DFT results

Crystal  Symmetry  Theory  Remark  Electron band mass [m_0]
CdHgZn$_2$Se$_4$  Amm2  MVS  -  0.14
NaLi$_2$Ce$_3$S$_6$  C2/m  DFT-HSE06  doubtful  0.54
YCuOS  P4/nmm  DFT-r2SCAN  -  0.36
K2ScBiTe4  P2/m  DFT (LDA)  doubtful  0.77
CsZnSbBr$_6$  P312  DFT-PBEsol  doubtful  0.90
ScGa$_2$AlN$_4$  Pmm2  DFT-PBEsol  -  0.29
SrSc$_2$HfO$_6$  P-3m1  DFT-PBEsol  -  1.06
SrCuAgSiSSe$_3$  P1  M11-L  doubtful  0.28
Zn$_2$SnS$_4$  I-4  N12  -  0.25
NaLi$_2$SbBr$_6$  R-3  PBEsol+D3(BJ)  -  0.72
YAgS$_2$  P3m1  DFT-r2SCAN  -  0.93
MgCd$_3$SeTe$_3$  Pmm2  optPBE-vdW  -  0.08
Cs$_2$KInBr$_4$  P2/m  TASK  -  0.79
SrSiP$_2$  I-42d  DFT-PBEsol  -  0.48
SrAg$_2$S$_2$  I4$_1$/amd  DFT-PBEsol  -  0.23
In$_4$BP$_3$Sb$_2$  Cm  DFT-r2SCAN  doubtful: the gap is so narrow that the bands may be inverted  0.24
Be$_2$Cd$_3$S$_3$Se$_2$  R3m  r²SCAN+D4  -  0.20
NaScRuH$_6$  F-43m  TM  -  0.85
ScGaSb$_2$S$_6$  Pm  DFT (LDA)  doubtful  0.48
CaSb$_2$ZrO$_6$  R3  TM  -  0.74
Zn$_2$Sn$_2$SbP$_3$  C2  DFT-PBEsol  doubtful: the gap is so narrow that the bands may be inverted  0.04
KBaHgBi  F-43m  WC  -  0.16
CsBa2F5  I4/mmm  DFT-r2SCAN  -  0.50
CdHg$_4$Zn$_3$S$_8$  P3m1  r²SCAN+D4  -  0.10